DFT results

interstitial H near the interface of SiO2 on Si0.75Ge0.25(001) strained to Si, 0.9 Å into the amorphous SiO2 from interface 2, bonded to 1 O at charge +1, bonded to 1 Si at charge -1 by HISS (remark: one site in one model; its rebonding leaves an atom further out short of a bond; a lower state of another sort isn't counted; the same calculation in HSE06 missed its lab check) → (0/-1) charge transition level above the VBM of Si$_{0.75}$Ge$_{0.25}$ 0.91 eV
H interstitial near the interface between HfO$_{2}$/SiO$_{2}$ and Si$_{0.75}$Ge$_{0.25}$(001) strained to Si, a-SiO$_{2}$ region, 1.4 Å from interface 1 (top face of Si$_{0.75}$Ge$_{0.25}$(001) facing SiO$_{2}$), 2×Si at q = +1, 1×Si at q = -1 by HISS (remark: one site in one model; its rebonding leaves an atom further out short of a bond; its depth differs with its charge; the same calculation in HSE06 missed its lab check) → (+1/0) charge transition level above the VBM of Si$_{0.75}$Ge$_{0.25}$ 0.48 eV